Simulation summary

Q: What does harmonic transition-state theory on r²SCAN+rVV10//rev-vdW-DF2 give for RuH(PF2)(PF3)* dissociation into RuH(PF3)* and PF2* on Ru(0001) (remark: the same calculation in rev-vdW-DF2 missed its lab check on barriers; a bond is so stretched that an adsorbate may be little more than its pieces; a ligand is bound by another atom than usual; the barrier may be too low, as DFT didn't follow the whole path; an earlier saddle may be higher)?
A: The base-10 logarithm of the per-site reverse rate constant in s⁻¹ at 300 °C and unit coverages is 4.6.

Task: estimate the GGA-PBEsol result for the band of the C-H stretch of CH2 bonded to C and N (mixed with the symmetric C-H stretch of CH3 bonded to N; the lower in wavenumber of 2 such; one mode per cell) at the reacting site after the step O-H* + Hf(NEtMe)4 → O-Hf(NEtMe)3* + HNEtMe on Ge(100)-(2×1) surface made up of H–Ge–Ge–OH dimers with all OH groups on one side of the row (cell area 1.3 nm²) (remark: the product may have lower forms).
Answer: ⟨d⟩ of the stretching bonds 1.114 Å

Q: What does rev-vdW-DF2 give for an ordered monolayer of the alkyne C12H5F17 (Si-H* + R-C≡CH → Si-CH=CHR*, R = 1H,1H,2H,2H-perfluorodecyl) on H–Si(111) (one H on each surface Si) (Γ = 2.61 molecules nm⁻², 1/cell) (remark: this kind of calculation missed its lab check; such changes were mostly too negative)?
A: The work function shift ΔΦ on coating (vacuum-level step, excluding band bending) is 0.64 eV.

Task: estimate the RPBE on rescaled PBEsol geometries result for a free-standing [0001] nanowire (d = 0.58 nm) of Co (P63/mmc, hexagonal) (periodic cell containing 10 atoms) (remark: a lower magnetic state may have been missed).
Answer: maximum atomic magnetic moment 1.96 μB, lowest site magnetic moment (largest moment taken as positive) 1.82 μB and summed site magnetic moments Σm_i per 10-atom cell 19.00 μB

Q: What does scalar-relativistic CCSD(T) give for an isolated neutral S–Mn atom pair (lowest-lying state found, measured from the free-atom dissociation limit) (remark: not checked against measurements)?
A: The interaction potential at an internuclear distance of 0.2 Å is 7685.2 eV, the interaction potential at an internuclear distance of 0.25 Å is 4899.7 eV, the interaction potential at an internuclear distance of 0.3 Å is 3206.8 eV, the interaction potential at an internuclear distance of 0.35 Å is 2180.5 eV, the interaction potential at an internuclear distance of 0.4 Å is 1532.9 eV and the interaction potential at an internuclear distance of 0.45 Å is 1104.6 eV.

Q: What does r²SCAN+rVV10 give for a freestanding (100) film of orthorhombic TiO2 (brookite, space group Pbca) with a thickness of 6 cation layers ((a, b, c) = (9.2, 5.4, 5.1) Å for indexing, 2:1 F-for-O exchange on both faces, 1 O replaced per face per 28 Å² cell) (remark: not checked against measurements)?
A: The bulk-referenced out-of-plane strain between cation planes 1 and 2 (labeled from the surface, two-face average) is -1.2 %, the bulk-referenced out-of-plane strain between cation planes 2 and 3 (labeled from the surface, two-face average) is -0.1 % and the bulk-referenced out-of-plane strain between cation planes 3 and 4 (labeled from the surface, two-face average) is -0.7 %.

Q: What does ωB97M-V//ωB97X-D3(BJ) give for the gas-phase dissociation C6H5Br⁺ → Ph⁺ + Br (parent molecule: bromobenzene) (remark: not checked against measurements)?
A: The energy change on dissociation at 0 K is 2.71 eV.

Q: What does r²SCAN+rVV10//rev-vdW-DF2 give for AlCl(ads) → Al(ads) + Cl(ads) on Al3Ta(110) (Al termination) (remark: this method puts whole depositions too far uphill)?
A: The surface reaction energy ΔE, each adsorbate in its own cell is -0.22 eV.

Task: estimate the CCSD(T)//ωB97X-D3(BJ) result for the gas-phase electron-impact dissociative ionization e + VOF → VO⁺ + F + 2e (remark: not checked against measurements; some of this molecule's thresholds have a large triples correction).
Answer: thermodynamic threshold (T = 0 K) 13.02 eV

Task: estimate the LAK on r²SCAN geometries result for a Zn atom (neighbours O at 1.94, 1.94 and 2.02 Å; nearest metal Zn at 2.72 Å; 1.81 Å from the defect) with the most spin in its sphere at an O vacancy (charge +1; the missing O was bonded to 4 Zn; nearest metals Zn at 1.8 Å, Zn at 2.0 Å, Zn at 2.2 Å, Zn at 2.7 Å and Zn at 3.6 Å) in amorphous Ga-Zn-O with Ga:Zn = 1:5 (remark: a learned potential made the glass; this form is never the stable one in HSE06).
Answer: atomic s spin population ρ_s in the PAW sphere 0.050 electrons, atomic p spin population (PAW sphere) 0.057 electrons and d component of the site-projected spin magnetisation (PAW sphere) 0.002 electrons

Task: estimate the r²SCAN+rVV10 result for the reaction InCl(g) → InCl* (adsorption of a growth species) on clean GaP(001)-2×4 with mixed dimers (2.36 nm² supercell) (remark: its k-points omit Γ, so the gap may be too wide).
Answer: highest occupied level of the slab (before adsorption, relative to vacuum) -4.89 eV, lowest unoccupied level of the slab (before adsorption, relative to vacuum) -3.42 eV, highest occupied level of the slab (with the molecule adsorbed, relative to vacuum) -4.97 eV and lowest unoccupied level of the slab (with the molecule adsorbed, relative to vacuum) -3.49 eV

Task: estimate the HSE06 hybrid DFT result for the O-site N dopant in amorphous InGaZnO (In/Ga/Zn = 4/1/1) (O site, pre-defect bonds 1.85/1.87 Å to Ga and 2.13 Å to In, E_F = E_C, vs. ½N2 and ½O2) (remark: a learned potential made the glass; not checked against measurements, and a related check on crystals missed; one site in one model).
Answer: formation energy of the defect in the +1 charge state 5.60 eV and formation energy of the defect in the -1 charge state 4.27 eV

Task: estimate the ωB97X-D3(BJ) result for gaseous Zn(OH)(acac) (name: (acetylacetonato)(hydroxo)zinc).
Answer: ZPE correction 3.444 eV

Q: What does harmonic transition-state theory on rev-vdW-DF2 give for the reaction CNH* → NH* + C* on Co/Si-terminated CoSi(100) (remark: this method missed its lab check on barriers)?
A: The decadic logarithm of the forward rate coefficient in s⁻¹ at 200 °C is -8.7, the decadic logarithm of the forward rate coefficient in s⁻¹ at 300 °C is -5.3 and the decadic logarithm of the forward rate coefficient in s⁻¹ at 400 °C is -2.9.

Task: estimate the ωB97M-V//ωB97X-D3(BJ) result for gaseous GaH2(OMe) (name: dihydrido(methoxo)gallium).
Answer: energy change on structural relaxation of the cation after vertical ionization -0.76 eV

Q: What does r²SCAN+rVV10 give for Al-substituted rutile TiO2 with interstitial hydrogen (8-f.u. supercell, 1 Al_Ti, 1 H_i) (lowest-energy configuration found, (110) film under +2% biaxial strain, space group P1, ideal rutile axes with a ≤ b) (remark: not checked against measurements; the cell is polar, so this may be a frozen ferroelectric's response; undoped rutile TiO2 comes out much too soft; includes local shifts around the defects)?
A: The ionic polarization calculated from formal charges is 15.6 μC/cm2.